At the r²SCAN+rVV10 level, a random solid solution of WxHf1−xS2 (x = 0.872) (R3m) (remark: The semilocal gap was 0.10 eV narrower at other k-points than at the end members' valleys, so the gap is too wide by about that) shows a mixing energy per atom (ΔE_mix) of 36.8 meV atom⁻¹, an interaction parameter Ω of 0.988 eV per shared site, a ρ_calc of 7.43 g/cm³ and an excess volume relative to Vegard's law of -1.0 %. According to r2SCAN, a random solid solution of GaxIn1−xTaO4 (x = 0.35) (P2/c) has a mixing energy per atom (ΔE_mix) of 12.1 meV atom⁻¹, an interaction parameter Ω of 0.320 eV per shared site, a ρ_calc of 8.23 g/cm³ and an excess volume relative to Vegard's law of 0.1 %. At the r2SCAN level, a random solid solution of (InxGa1−x)2O3 (x = 0.375) (R-3c) shows a mixing energy per atom (ΔE_mix) of 43.0 meV atom⁻¹, an interaction parameter Ω of 0.458 eV per shared site, a ρ_calc of 6.81 g/cm³ and an excess volume relative to Vegard's law of 0.4 %. According to r²SCAN+rVV10, a random solid solution of InxGa1−xSe (x = 0.896) (P-6m2) has a mixing energy per atom (ΔE_mix) of 4.2 meV atom⁻¹, an interaction parameter Ω of 0.091 eV per shared site, a ρ_calc of 5.42 g/cm³ and an excess volume relative to Vegard's law of 0.2 %. According to r²SCAN+U, a random solid solution of VxTi1−xO2 (x = 0.375) (Pmma) (remark: The cell didn't keep the structure that is given, since the atoms of one kind of site moved 0.10 Å together, so its values are those of a distorted form) has a mixing energy per atom (ΔE_mix) of 10.7 meV atom⁻¹, an interaction parameter Ω of 0.137 eV per shared site, a net spin magnetic moment per atom of 0.12 μB/atom, a ρ_calc of 4.38 g/cm³ and an excess volume relative to Vegard's law of 0.0 %. According to r2SCAN, a random solid solution of AgInxAs1−xSe2 (x = 0.75) (R-3m) has a mixing energy per atom (ΔE_mix) of -8.3 meV atom⁻¹, an interaction parameter Ω of -0.178 eV per shared site, a ρ_calc of 6.89 g/cm³ and an excess volume relative to Vegard's law of 0.3 %. At the r2SCAN level, a random alloy of In0.75Sc0.25TaO4 (P2/c) shows a mixing energy per atom (ΔE_mix) of 2.0 meV atom⁻¹, an interaction parameter Ω of 0.064 eV per shared site, a ρ_calc of 7.91 g/cm³ and an excess volume relative to Vegard's law of 0.0 %. According to r²SCAN+U, a random solid solution of (VxAl1−x)2O3 (x = 0.75) (C2/c) has a mixing energy per atom (ΔE_mix) of 27.4 meV atom⁻¹, an interaction parameter Ω of 0.365 eV per shared site, a net spin magnetic moment per atom of 0.00 μB/atom, a ρ_calc of 4.70 g/cm³ and an excess volume relative to Vegard's law of 0.4 %. At the r2SCAN level, a random solid solution of SrNbxGe1−xO3 (x = 0.25) (Pm-3m) shows a mixing energy per atom (ΔE_mix) of -1.3 meV atom⁻¹, an interaction parameter Ω of -0.034 eV per shared site, a ρ_calc of 5.90 g/cm³ and an excess volume relative to Vegard's law of 4.3 %. At the r2SCAN level, a random solid solution of CoAl1−xZrx (x = 0.767) (Pm-3m) shows a mixing energy per atom (ΔE_mix) of 23.2 meV atom⁻¹, an interaction parameter Ω of 0.260 eV per shared site, a net spin magnetic moment per atom of 0.40 μB/atom, a ρ_calc of 7.28 g/cm³ and an excess volume relative to Vegard's law of 1.3 %. At the r2SCAN level, a random solid solution of CuGaxB1−xS2 (x = 0.75) (I-42d) shows a mixing energy per atom (ΔE_mix) of 23.9 meV atom⁻¹, an interaction parameter Ω of 0.509 eV per shared site, a ρ_calc of 4.36 g/cm³ and an excess volume relative to Vegard's law of 0.1 %. According to r2SCAN, a random solid solution of InxMn1−xN (x = 0.875) (P6_3mc) has a mixing energy per atom (ΔE_mix) of 51.5 meV atom⁻¹, an interaction parameter Ω of 0.941 eV per shared site, a net spin magnetic moment per atom of 0.00 μB/atom, a ρ_calc of 6.69 g/cm³ and an excess volume relative to Vegard's law of 0.8 %. According to r2SCAN, a random solid solution of Ba2Sn0.889Zr0.111O4 (I4/mmm) has a mixing energy per atom (ΔE_mix) of -1.5 meV atom⁻¹, an interaction parameter Ω of -0.109 eV per shared site, a ρ_calc of 6.53 g/cm³ and an excess volume relative to Vegard's law of 0.0 %. At the r2SCAN level, a random solid solution of ScMnxAg1−xGe (x = 0.5) (P-62m) shows a mixing energy per atom (ΔE_mix) of 14.1 meV atom⁻¹, an interaction parameter Ω of 0.169 eV per shared site, a ρ_calc of 6.16 g/cm³ and an excess volume relative to Vegard's law of 0.3 %. According to r²SCAN+U, a random solid solution of CaVxSn1−xO3 (x = 0.25) (Pnma) has a mixing energy per atom (ΔE_mix) of 17.1 meV atom⁻¹, an interaction parameter Ω of 0.456 eV per shared site, a net spin magnetic moment per atom of 0.00 μB/atom, a ρ_calc of 5.26 g/cm³ and an excess volume relative to Vegard's law of 0.3 %. According to r²SCAN+rVV10, a random solid solution of SnxLa1−xTe (x = 0.233) (Fm-3m) (remark: The cell didn't keep the structure that is given, since its atoms moved up to 1.5 Å from their sites, so its values are those of a distorted form) has a mixing energy per atom (ΔE_mix) of -5.8 meV atom⁻¹, an interaction parameter Ω of -0.065 eV per shared site, a ρ_calc of 6.36 g/cm³ and an excess volume relative to Vegard's law of 2.9 %. At the r2SCAN level, a random solid solution of AlxMn1−xB2 (x = 0.75) (P6/mmm) shows a mixing energy per atom (ΔE_mix) of 16.4 meV atom⁻¹, an interaction parameter Ω of 0.262 eV per shared site, a ρ_calc of 3.67 g/cm³ and an excess volume relative to Vegard's law of 1.0 %. According to r2SCAN, a random alloy of ZrFeSi0.5P0.5 (Pnma) has a mixing energy per atom (ΔE_mix) of -5.3 meV atom⁻¹, an interaction parameter Ω of -0.063 eV per shared site, a net spin magnetic moment per atom of 0.00 μB/atom, a ρ_calc of 6.53 g/cm³ and an excess volume relative to Vegard's law of -0.1 %. At the r2SCAN level, a random solid solution of In3Sc3WO12 (R-3) shows a mixing energy per atom (ΔE_mix) of 15.5 meV atom⁻¹, an interaction parameter Ω of 0.196 eV per shared site, a ρ_calc of 6.31 g/cm³ and an excess volume relative to Vegard's law of 0.2 %. According to r2SCAN, a random alloy of Ba0.75Ca0.25Al4 (I4/mmm) has a mixing energy per atom (ΔE_mix) of 4.9 meV atom⁻¹, an interaction parameter Ω of 0.131 eV per shared site, a ρ_calc of 3.19 g/cm³ and an excess volume relative to Vegard's law of 0.0 %. According to r2SCAN, a random solid solution of AlNbxTa1−xO4 (x = 0.5) (C2/m) has a mixing energy per atom (ΔE_mix) of 0.3 meV atom⁻¹, an interaction parameter Ω of 0.007 eV per shared site, a ρ_calc of 5.37 g/cm³ and an excess volume relative to Vegard's law of 0.0 %. According to r2SCAN, a random solid solution of ZrxY1−xIrSi (x = 0.75) (Pnma) has a mixing energy per atom (ΔE_mix) of 18.8 meV atom⁻¹, an interaction parameter Ω of 0.301 eV per shared site, a net spin magnetic moment per atom of 0.00 μB/atom, a ρ_calc of 10.45 g/cm³ and an excess volume relative to Vegard's law of -0.1 %. According to r2SCAN, a random solid solution of BP1−xAsx (x = 0.246) (F-43m) has a mixing energy per atom (ΔE_mix) of 8.7 meV atom⁻¹, an interaction parameter Ω of 0.094 eV per shared site, a ρ_calc of 3.60 g/cm³ and an excess volume relative to Vegard's law of -0.1 %. At the r2SCAN level, a random solid solution of (CoxRh1−x)2Si (x = 0.25) (Pnma) shows a mixing energy per atom (ΔE_mix) of 11.7 meV atom⁻¹, an interaction parameter Ω of 0.094 eV per shared site, a net spin magnetic moment per atom of 0.26 μB/atom, a ρ_calc of 9.24 g/cm³ and an excess volume relative to Vegard's law of 2.2 %.